Calculated properties

Calculations on K2NiI2Br2 [Fmmm, orthorhombic] with r2SCAN+U+rVV10 yield a separation of the two highest valence bands in the VBM spin channel of 0.16 eV.
Calculations on a Mg-on-Ti antisite in lithium niobate-type MgTiO3 (growth conditions giving the lowest defect formation energy) with r2SCAN with HSE06 band edges yield a midgap formation energy of 1.15 eV.
Calculations on Y2IrCu2 [C2/m] with DFT-r2SCAN yield a Vzz(Ir) of -18.9 ×10²¹ V/m², an Ir-site field-gradient asymmetry parameter of 0.63, a magnitude of the Ir quadrupole coupling constant of 374 MHz and a max. NQR freq. (Ir) of 199 MHz.
With HSE06 + SOC, we obtain for electrons in YAs3O9 [Cc] a 300 K Seebeck coefficient when doped to 1e+21 carriers per cubic centimeter of -19 uV/K.
With r2SCAN with HSE06 band edges, we obtain for a N-on-F antisite in ThNF [R-3m, rhombohedral] (growth conditions giving the lowest defect formation energy) a midgap formation energy of 0.43 eV.
Calculations on an Y interstitial in RbYO2 [R-3m, rhombohedral] (growth conditions giving the lowest defect formation energy) with r2SCAN with HSE06 band edges (remark: further charges may be stable) yield a formation energy (charge +3, Fermi level at VBM) of -3.53 eV and a formation energy (charge +2, Fermi level at VBM) of 0.52 eV.
With r2SCAN with HSE06 band edges, we obtain for Nb on In's site in InNbO4 [C2/m] a (2+/+) thermodynamic transition level below the conduction band edge of 1.23 eV, a (+/0) thermodynamic transition level below the conduction band edge of 0.88 eV and a (0/-) thermodynamic transition level below the conduction band edge of 0.20 eV.
With DFT-r2SCAN, we obtain for NbPd2Cu [I4/mmm] a universal elastic anisotropy index of 1.7.
Calculations on Zr4MnCu [P4/mcc, tetragonal] with r2SCAN + SOC yield a Mn orbital moment for magnetization along the c axis of -0.001 Bohr magnetons and a μ_orb of Mn (spins ∥ a) of -0.004 Bohr magnetons.
Calculations on the Mössbauer hyperfine parameters of 193Ir in Mn2IrTe6 [P-31m, trigonal] with r2SCAN+rVV10 yield a nuclear quadrupole splitting of Ir of 0.57 mm/s, a Vzz(Ir) of 3.69 ×10²¹ V/m² and an Ir-site field-gradient asymmetry parameter of 0.00.
With r2SCAN with HSE06 band edges, we obtain for Al on Ge's site in Ca2GeO4 [Pnma] (in the growth that favours it most) a formation energy (charge +1, Fermi level at VBM) of 1.13 eV, a formation energy (charge 0, Fermi level at VBM) of 1.18 eV and a formation energy (charge -1, Fermi level at VBM) of 3.20 eV.
Calculations on Ni15PdAl4 [P4/mmm, tetragonal] with r2SCAN + SOC yield a magnetocrystalline anisotropy coefficient of -0.040 MJ/m³ and a magnetic anisotropy energy (MAE) of -0.0061 meV per magnetic atom.
With DFT-r2SCAN, we obtain for a neutral Bi vacancy in NiAs-type RhBi [P63/mmc] (Bi-rich) (remark: ends as Rh on Bi's site, 4.9 Å from a vacancy of Rh) a change in net magnetic moment of 0.0 Bohr magnetons.
Calculations on In2S3 [P61, hexagonal] with r2SCAN+rVV10 yield a root-mean-square displacement of In along one axis at 0 K of 0.044 Å and a root-mean-square displacement of S along one axis at 0 K of 0.055 Å.
With DFT-r2SCAN, we obtain for SrCa2Cu [P4/mmm, tetragonal] a Sr 4d PDOS at EF (states/eV/Sr atom) of 0.30, a Ca 3d PDOS at EF (states/eV/Ca atom) of 0.44 and a Cu 3d PDOS at EF (states/eV/Cu atom) of 0.045.
With DFT-r2SCAN, we obtain for the Mössbauer hyperfine parameters of 197Au in AcAuGa6 [P4/mmm, tetragonal] a nuclear quadrupole splitting of Au of 0.34 mm/s, a Vzz(Au) of 3.24 ×10²¹ V/m² and an Au-site field-gradient asymmetry parameter of 0.00.
Calculations on Ba2EuPtO6 [Fm-3m, cubic] with DFT-HSE06 yield a theoretical E_gap of 0.33 eV.
With r2SCAN with HSE06 band edges, we obtain for Sb on Ge's site in CaGe2O5 [P-1] (site 1b at 0 0 0.5, in the growth that favours it most) a midgap formation energy of -0.35 eV.
Calculations on Ir2Al8Si [C2/m, monoclinic] with DFT-r2SCAN yield an interstitial electron count per f.u. of 0.51.
With r2SCAN+rVV10 shifted to the HSE06 gap, we obtain for KNaAuP [P21/m, monoclinic] an α_dir(589 nm) of 24 per μm and an ideal solar cell efficiency η (thickness L = 0.5 μm, direct absorption) of 23.3 %.
With DFT-r2SCAN, we obtain for TlHgRhF6 [P312] a Vzz(Hg) of 16.3 ×10²¹ V/m², a Hg-site field-gradient asymmetry parameter of 0.00, a magnitude of the Hg quadrupole coupling constant of 152 MHz and a max. NQR freq. (Hg) of 76.1 MHz.
With r2SCAN + SOC, we obtain for CaMnO2Cl [C2/m, monoclinic] a Mn orbital moment for magnetization along [304] of -0.019 Bohr magnetons and a μ_orb of Mn (spins ∥ b) of -0.006 Bohr magnetons.
Calculations on mobile electrons in Ba3Ca2Si2N6 [C2/c, monoclinic] with r2SCAN + SOC yield a 900 K Seebeck coefficient when doped to 1e+21 carriers per cubic centimeter of -75 uV/K.
With DD-RSH-CAM, we obtain for Cu-site Ni in Cu3PSe2S2 [Pmn21, orthorhombic] (4b site (0.25, 0.34, 0.46)) a (+/0) thermodynamic transition level above the valence band edge of 1.23 eV and a (+/0) thermodynamic transition level below the conduction band edge of 0.53 eV.
Calculations on the orthorhombic BiVO4 (010)/BaMg2P2 (0001) heterointerface with r2SCAN+rVV10 with HSE06 band edges (remark: this method missed its lab check) yield a conduction band discontinuity ΔEc (positive if higher in BiVO4) of -1.15 eV.
Calculations on the Ge4As2Te7 (0001)/rhombohedral InSe (0001) heterointerface with r2SCAN+rVV10 with HSE06 band edges yield a valence band discontinuity ΔEv (positive if higher in Ge4As2Te7) of 1.23 eV and a conduction band discontinuity ΔEc (positive if higher in Ge4As2Te7) of 0.23 eV.
Calculations on Ca2La3Zn3 [Immm] with DFT-r2SCAN yield a magnetic moment per atom of 0.00 Bohr magnetons per atom.
Calculations on CsHgF5 [Imma] with DFT-r2SCAN yield a magnitude of the Hg quadrupole coupling constant of 267 MHz and a max. NQR freq. (Hg) of 134 MHz.
Calculations on orthorhombic perovskite BaTiO3 (100) with a Cu3NbS4 (100) overlayer with r2SCAN+rVV10 yield a W_sep of 0.75 J m-2 and a dipole-induced potential shift at the interface of 0.21 eV.
Calculations on Fe3Te4 [R-3, rhombohedral] with r2SCAN + SOC yield a Fe orbital moment for magnetization along the c axis of 0.076 Bohr magnetons.
With DFT-r2SCAN, we obtain for ScHf4Zr4 [I4/mmm] an interstitial electron count per f.u. of 0.10.
With DFT-r2SCAN, we obtain for Ca3Ir2Ge4 [C2/m, monoclinic] a Vzz(Ir) of 9.88 ×10²¹ V/m², an Ir-site field-gradient asymmetry parameter of 0.96, a magnitude of the Ir quadrupole coupling constant of 195 MHz and a max. NQR freq. (Ir) of 112 MHz.